DFT results

We ran r2SCAN+rVV10 on P substituting for Co at the coincidence interface of Si-terminated CoSi2(111) with two sheets of graphene (1.10 nm² per solute atom, 3:7 coincidence of surface unit cells, 10.9° in-plane rotation, strain in graphene of 0.1% and 0.1%) (remark: not checked against measurements; an idealized interface, with no sites tried inside the graphene) and found that its E_seg^FS, substitutional solute from bulk CoSi₂ to the CoSi₂ fracture surface (negative = bound) is -1.37 eV.